Calculated properties

optB88-vdW//rev-vdW-DF2 run on H loss from cyclo[CCCH2CH2CHCHCH2CH]* to the surface, giving cyclo[CCCH2CH2CCHCH2CH]* + H*, on Rh(211) (remark: not checked against measurements) finished: reaction energy with each species adsorbed separately = 0.39 eV
optB88-vdW//r²SCAN+rVV10 run on clean (0001) facet of Ru, reaction [C4H9N]H* + HfCl4 → [C4H9N]HfCl3* + HCl at a full inhibitor layer of butylamine (bound by BuNH2 → C4H10N* + ½ H2; 2.5 per nm²), 1.57 nm² cell (remark: not checked against measurements; the separated products may be too high) finished: net reaction energy with reactants and products at infinite separation = 1.14 eV
r²SCAN+rVV10 run on clean (0001) facet of Co, reaction MoCl5 → MoCl4* + Cl* at a full inhibitor layer of acetylacetone (enol) (bound by Hacac → C5H7O2* + ½ H2; 2.7 per nm²), 1.47 nm² cell (remark: not checked against measurements; a product has no bond to the surface, and might desorb) finished: energy of the adsorbed products relative to the separated reactants = -1.81 eV
RPBE//rev-vdW-DF2 run on bond scission in adsorbed AlH2(N(CH3)3) yielding the adsorbates AlH2 and N(CH3)3 on the W(110) facet (remark: this method puts whole depositions too far uphill) finished: reaction energy with each species adsorbed separately = 0.78 eV